DFT results

a 5-atom Mn cluster on bare β-Si3N4(0001), lowest heaped or upright form
functional: r2SCAN+rVV10
remark: an atom lies within the surface; the surface is metastable, as it has a lower form
d_min(Mn-Mn) in the cluster: 2.62 angstrom
distance to the nearest surface N atom: 2.00 angstrom
net Bader charge of the cluster: 3.64 e
Hirshfeld net spin population N↑ − N↓ of the cluster: 14.8 Bohr magnetons
cluster–substrate binding energy excluding the relaxation of the detached cluster (positive = bound): 13.35 eV

interfacial Cu replacing Al in the CSL-matched interface of bcc Ta(110) with NiAl(110), areal solute density 1/0.70 nm⁻², commensurate 2:3 surface cells, θ = 0°, ε(Ta) = 0.1%, 0.1%
functional: PBEsol
remark: not checked against measurements; an idealized interface, with no sites tried inside the Ta
ΔE_seg for the lowest-energy segregation site, bulk NiAl substitutional reference (negative = attractive): -0.11 eV

Al diffusion along the Σ3 (111)[1-10] symmetric tilt grain boundary in fcc Ir
functional: PBEsol
remark: the same calculation in r2SCAN missed its lab check
Em of the Al–vacancy complex on Ir sites, ∥ [1-10]: 2.49 eV
Em of the Al–vacancy complex on Ir sites, ∥ [11-2]: 2.49 eV

indium gallium oxide (amorphous, 1 In per 1 Ga), Ga atom (bonded to 5 O; 3.35 Å from the defect) at interstitial H (charge -1; as a hydroxyl; nearest metals In at 2.5 Å, In at 2.5 Å, In at 2.6 Å, In at 2.8 Å and Ga at 3.0 Å)
functional: LAK on r2SCAN geometries
remark: such values missed their lab check; a learned potential made the glass; metals trap two of the electrons, and in HSE06 such forms are almost never as stable as charge +1; includes a lasting rearrangement of the glass
⁷¹Ga quadrupolar coupling constant C_Q: -31.6 MHz

germanium adatom on palladium (111)
functional: RPBE
remark: not checked against measurements; the slab's magnetism may be an artefact
adsorption energy relative to the free atom (negative = bound): -4.716 eV

indium zinc oxide (amorphous, 1 In per 5 Zn), Zn atom (bonded to 4 O; 3.82 Å from the defect) at an O vacancy holding two H (charge +2; as one H on metal and a hydroxyl; the missing O was bonded to 4 Zn; nearest metals Zn at 1.9 Å, Zn at 2.0 Å, Zn at 2.2 Å, Zn at 2.4 Å and Zn at 2.7 Å)
functional: r2SCAN
remark: not checked against measurements; a learned potential made the glass; without the cell's charged background, about 0.2 eV higher per unit of positive charge; with the core hole its sign may differ
Zn 1s BE shift (initial state only) vs. mean Zn BE of the defect-free film: 0.35 eV
initial-state chemical shift of the Zn 1s XPS binding energy from the same atom's defect-free value: -0.11 eV

ordered In0.5Ga0.5As, In PKA, [-0.52 -0.3 1] kick in CuAu-ordered zinc blende, 144-atom cell, T = 0 K, struck atom bonded to 4 As, 24° from the nearest bond, line passing 1.1 Å from the As atom 2.4 Å ahead
functional: r2SCAN molecular dynamics
maximum kinetic energy of any atom other than the PKA at a recoil energy of 17.2 eV: 8.1 eV

amorphous In-Ga-Zn oxide (In:Ga:Zn = 2:1:3), In atom (with a share of the trapped electrons; neighbours O at 2.08, 2.30, 2.30, 2.37 and 2.51 Å; nearest metal In at 2.72 Å; 4.16 Å from the defect) at interstitial H (charge -1; as a hydroxyl; nearest metals Ga at 2.3 Å, Zn at 2.6 Å, Ga at 2.6 Å, In at 2.8 Å and In at 2.8 Å)
functional: r2SCAN ΔSCF
remark: not checked against measurements; a learned potential made the glass; metals trap two of the electrons, and in HSE06 such forms are almost never as stable as charge +1; includes a lasting rearrangement of the glass; without the cell's charged background, about 0.2 eV higher per unit of positive charge
In 3d core-level shift (CLS) from the mean In binding energy in the pristine film: -0.30 eV

the reaction Si2H6* → 2 SiH3* on Rh(211) precovered with 5.6 Cl per nm², 1.07 nm² cell
functional: rev-vdW-DF2
remark: not checked against measurements; an adsorbed state may be short-lived; only a state on top of the layer, and a chemisorbed one may have been missed; it may split as it lands
reaction energy relative to isolated adsorbed species, without coadsorbate interactions: -3.98 eV

single tungsten adatom at the B-type step edge, with its triangular microfacet, on silver (111)
functional: r2SCAN+rVV10
remark: this method missed its lab check on metal adatoms; the adatom is metastable, as it's lower once it enters or rearranges the surface
adatom binding energy at the foot of the step, relative to the free atom (negative if bound): -3.277 eV

MgO, vanadium-on-magnesium substitution, charge +1, spin 1, about D4h symmetry, nucleus: Mg with 6 O at 2.08 to 2.13 Å, 3.0 Å from the atom with the most spin, mean of 8 alike
functional: r2SCAN on HSE06 geometries
CQ(²⁵Mg): 0.84 MHz
net unpaired spin inside the atomic Voronoi polyhedron: 0.002 electrons

clean Ta(110) surface, C atom (in C14H17Ru; bonded to 2 H and 2 C; one of 2 alike) of reacted Ru(EtCp)2 (split into C14H17Ru (on Ta) and H (on Ta)), adsorption density 0.81 nm⁻²
functional: r2SCAN ΔSCF on r2SCAN+rVV10 geometries
remark: not checked against measurements; other products may be lower; a charge-transfer final state, so the main line may lie higher
core-level C 1s binding-energy shift (relative to C bonded to 2 H and 2 C in gaseous Ru(EtCp)2, after adding the adsorbate-free surface's work function): -0.28 eV
final-state (screening) part of the C 1s shift (relative to C bonded to 2 H and 2 C in gaseous Ru(EtCp)2, after adding the adsorbate-free surface's work function): -1.79 eV

normal As–As bond plus one extra H atom near the interface of Al2O3 with As-terminated GaAs(001), 1.0 Å deep in GaAs, interface 1, top As-terminated GaAs(001)/Al2O3 interface
functional: HISS
remark: one site in one model; not checked against measurements
energy change upon passivation, with atoms supplied by or released as H2 molecules and the Fermi energy at the center of the GaAs bandgap (negative when exothermic): 0.24 eV

α-cristobalite SiO2(101) surface with 4.9 single silanol groups per nm², band of the O-H stretch of weakly hydrogen-bonded OH bonded to Si (the higher in wavenumber of 2 such; one mode per cell) at the reacting site before the step In-O-H* + HfCl4 → In-O-HfCl3* + HCl (earlier: InMe3 binds at O-H and loses Me as CH4, then H2O replaces the grafted group's Me with OH, releasing CH4 (twice)), cell area 1.6 nm²
functional: PBEsol
remark: such values missed their lab check in r2SCAN+rVV10
band position (harmonic approximation): 3603 cm-1

m-ZrO2, complex of a carbon-on-oxygen substitution and a gallium-on-zirconium substitution (CO–GaZr), charge +3, on the O site with 3 Zr at 2.05 to 2.16 Å, atom: C with 2 O at 1.28 Å and 1 Ga at 1.92 Å, part of the defect
functional: HSE06 ΔSCF on r2SCAN geometries
remark: such values missed their lab check
C 1s BE shift referenced to the C_i defect with charge +4: -3.21 eV

HF attack on a Sn(OH)2F-OSn(OH)3 cluster representing SnO2 with Sn–O bond rupture in aqueous medium, 3 additional explicit waters, etchant concentration 1 mol/L, via initial coordination of the entering group to the metal
functional: ωB97M-V/SMD//B3LYP-D4
remark: this method missed its lab check; the metal has fewer neighbors than in many solids, so may react far more easily than its film; the metal may hold too few waters; ωB97M-V's barriers on metals are below measured ones; forms with a further bridge, which can be much lower, were left out
Δ‡G at 25 °C (greatest increase from the reactants or any preceding local minimum): 54.0 kJ/mol
lg(k/s⁻¹) per bond from Eyring theory at 25 °C and c(etchant) = 1 mol/L: 3.3

sinoite (Si2N2O), complex of a carbon-on-nitrogen substitution and a nitrogen-on-oxygen antisite (CN–NO), charge +2, C1 symmetry, atom: the defect's N, with 1 C and 2 Si as neighbours
functional: r2SCAN
single-atom spring constant k_max along the stiffest direction with all other atoms clamped: 54.1 eV/Å²
intermediate principal value of the onsite force-constant tensor Φii (all other atoms clamped): 24.4 eV/Å²
on-site force constant along the softest direction (all other atoms fixed): 8.56 eV/Å²

AlN, chromium-on-aluminum substitution (CrAl), net spin moment: 2 μB for charge +1, 3 μB for charge 0
functional: HSE06
remark: the carrier changes its orbital on the way; such barriers missed their lab check, and real ones can be far lower
Marcus barrier height for electron trapping at the defect with charge +1: 1.39 eV
classical activation energy for hole capture at charge 0, from the CC diagram: 0.91 eV
Marcus-theory energy barrier to hole capture, initial charge 0: 0.72 eV

AbA BcB-stacked Janus bilayer MoSSe (S-Mo-Se/Se-Mo-S), 2 GPa pressure applied perpendicular to the layers, first letter is the lowest site, anion sites in capitals
functional: r2SCAN+rVV10
remark: not checked against measurements
net number of electrons transferred per unit area from the lower layer to the upper layer: 1.86 ×10¹² cm⁻²

Ni2Si (space group Pnma), Co2Si-type phase, cell edges b < a < c, stretched along [100] with zero transverse and shear stresses
functional: r2SCAN
Ni-Si bond length (most elongated bond of this type) under a tensile strain of 6.2%: 3.011 angstrom
Ni-Si bond length (most elongated bond of this type) under a tensile strain of 6.6%: 3.030 angstrom
Ni-Si bond length (most elongated bond of this type) under a tensile strain of 6.9%: 3.046 angstrom
Ni-Si bond length (most elongated bond of this type) under a tensile strain of 7.2%: 3.065 angstrom
Ni-Si bond length (most elongated bond of this type) under a tensile strain of 7.5%: 3.084 angstrom
Ni-Si bond length (most elongated bond of this type) under a tensile strain of 10%: 3.223 angstrom

indium gallium oxide (amorphous, 2 In per 1 Ga), O atom (bonded to 3 In and 1 Ga at 1.98 to 2.32 Å), quenched structure 8, no defects
functional: r2SCAN with semicore states
remark: such values missed their lab check; a learned potential made the glass
¹⁷O QCC (C_Q): 3.02 MHz

one Ni atom inserted into a silicon-rich a-SiN:H network containing 13% hydrogen, mean over the most stable site of each cell
functional: HSE06 on r2SCAN geometries
remark: not checked against measurements; the glass is a bond-switching model
(+2/+1) charge transition level above the VBM: 0.05 eV
(+1/0) charge transition level above the VBM: 1.12 eV

polar orthorhombic Hf0.5Zr0.5O2 (space group 29) with cation-site Sr at 6.25% and compensating O vacancies on 3.12% of the O sublattice, (111) film, +2% biaxial strain, Hf15Zr15Sr2O62 SQS cell, homogeneous polarization switching with polar and spacer layers interchanged
functional: r2SCAN+rVV10
mean anion displacement relative to the cations: 0.390 angstrom
path-averaged dynamical charge of the anion: -1.98 e

gallium zinc oxide (amorphous, 5 Ga per 1 Zn), O atom (bonded to 3 Ga; 3.71 Å from the defect) at interstitial H (charge -1; as a hydroxyl; nearest metals Zn at 2.2 Å, Ga at 2.6 Å, Ga at 2.7 Å, Ga at 2.8 Å and Ga at 2.9 Å)
functional: r2SCAN
remark: not checked against measurements; a learned potential made the glass; metals trap two of the electrons; includes a lasting rearrangement of the glass; without the cell's charged background, about 0.2 eV higher per unit of positive charge; with the core hole its sign may differ
O 1s BE shift (initial state only) vs. mean O BE of the defect-free film: 0.29 eV
initial-state chemical shift of the O 1s XPS binding energy from the same atom's defect-free value: -0.36 eV

hydroxylated rutile SnO2(110), with 4.7 terminal OH and 4.7 bridging OH per nm², etch step *Sn + *OH + HBr(g) → *Sn-Br + H2O(g) (HBr turning OH into H2O), 1.29 nm² surface cell
functional: RPBE//r2SCAN+rVV10
remark: not checked against measurements; sensitive to the slab's thickness
energy of adsorption before reaction (negative = favourable): 0.05 eV
E(separated products) − E(separated reactants): -0.37 eV
adsorbed product complex energy with respect to the isolated reactants: -0.36 eV
E_des of the gaseous product: -0.01 eV

free-standing rutile (P42/mnm) SnO2(110) slab with 6 cation layers, p(2×1), clean surfaces, 2 substitutional Al at Sn sites with 1 O vacancy per 43 Å² cell, dopants in the surface cation layer
functional: r2SCAN on r2SCAN+rVV10 geometries
remark: the same calculation in r2SCAN+rVV10 missed its lab check
E(Al in the given layer) − E(Al at the film center): -0.287 eV per Al

Ti_3 cluster on a 1T-PtSe2 monolayer, most stable structure found, including reactions with the surface
functional: PBEsol
remark: the same calculation in r2SCAN+rVV10 missed its lab check; an atom lies within the surface; it reacts with the surface, and a lower structure may well be missing
energy released per atom when isolated adatoms aggregate into the cluster (positive if exothermic): 0.76 eV
energy per metal atom referenced to the bulk phase of the metal: -1.15 eV
average binding energy per atom of the supported cluster, free-atom reference (positive = bound): 6.97 eV

BN (space group F-43m), sulfur interstitial (S_i), lowest-energy structure on the migration pathway
functional: r2SCAN
remark: a rival form or path lies close; not checked against measurements
minimum principal component of the elastic dipole tensor, charge state +2, Fermi level at the valence band maximum (positive for expansion): 39.5 eV
intermediate principal component of the defect elastic dipole in charge state +2, Fermi energy at the valence-band maximum, positive for a defect that expands the host: 42.9 eV
P_max(q = +2, EF = E_VBM), largest eigenvalue of the elastic dipole tensor (positive = expansion): 65.8 eV

W substituting for Ir at the Σ3 (111)[1-10] symmetric tilt grain boundary in IrAl with the CsCl structure, segregation site: most open Ir, boundary area per solute atom = 0.62 nm²
functional: r2SCAN
remark: not checked against measurements
segregation energy relative to a substitutional site in bulk IrAl (negative = favorable segregation): 0.49 eV

4H-SiC (space group P63mc), complex of a phosphorus-on-silicon substitution and a silicon monovacancy (PSi–VSi), first defect on the hexagonal (h) and second on the cubic (k) Si site, net magnetic moment 1 μB when the charge is -2 and 0 μB when it is -3
functional: HISS
remark: such barriers missed their lab check, and real ones can be far lower
classical electron capture barrier at charge -2 from the configuration coordinate diagram: 0.00 eV
Marcus barrier height for electron trapping at the defect with charge -2: 0.01 eV

indium gallium oxide (amorphous, 1 In per 2 Ga), Ga atom (bonded to 4 O; 3.69 Å from the defect) at an O vacancy (charge +2; the missing O was bonded to 1 In and 2 Ga; nearest metals Ga at 2.1 Å, Ga at 2.2 Å, In at 2.9 Å, In at 3.3 Å and Ga at 3.4 Å)
functional: r2SCAN
remark: not checked against measurements; a learned potential made the glass; without the cell's charged background, about 0.2 eV higher per unit of positive charge; with the core hole its sign may differ
Ga 1s BE shift (initial state only) vs. mean Ga BE of the defect-free film: -0.02 eV
initial-state chemical shift of the Ga 1s XPS binding energy from the same atom's defect-free value: -0.15 eV

InP, complex of a magnesium-on-indium substitution and a phosphorus-on-indium antisite (MgIn–PIn), charge 0, spin 1/2, about C1 symmetry, nucleus: P with 3 In at 2.56 to 2.57 Å and 1 P at 2.64 Å, with the most spin
functional: DD-PBE0 on HSE06 geometries
net unpaired spin inside the atomic Voronoi polyhedron: 0.338 electrons